Crystal, Case, Functional, Result
"strontium-doped Hf0.5Zr0.5O2 in the polar Pca2_1 phase, Sr on 3.12% of cation sites with compensating V_O on 1.56% of O sites", "ε_xx = ε_yy = -3% referred to the polar phase's (111) plane, this phase's own lowest-energy orientation, one SQS realization, Zr16Hf15SrO63", r2SCAN+rVV10, Bader charge of Sr (average) 1.58 e; Bader charge of Hf (average) 2.72 e; Bader charge of Zr (average) 2.68 e; Bader charge of O (average) -1.35 e
polar orthorhombic (Pca21) Hf0.25Zr0.75O2 with Sr on 6.25% of the cation sites and compensating vacancies on 3.12% of the O sites, "stress-free, one quasi-random Zr23Hf7Sr2O62 cell", r2SCAN+rVV10, Bader charge of Sr (average) 1.60 e; Bader charge of Zr (average) 2.68 e; Bader charge of Hf (average) 2.72 e; Bader charge of O (average) -1.35 e